DFT results

single NbOCl2 sheet adopting the NbOI2 crystal structure, in a form with no polar shift, on the polar form's lattice
functional: PBEsol
remark: not checked against measurements
relative energy (polar phase set to zero): 34.93 meV per 8-atom cell

single NbOBr2 sheet adopting the NbOI2 crystal structure, in a form with no polar shift, on the polar form's lattice
functional: HSE06 on r2SCAN+rVV10 geometries
remark: not checked against measurements
relative energy (polar phase set to zero): 66.21 meV per 8-atom cell